Simulation summary

According to r²SCAN, TiV4Cr in P4/mmm has an interband ε2 (3 eV) of 23 and an interband ε2 (5 eV) of 8.4.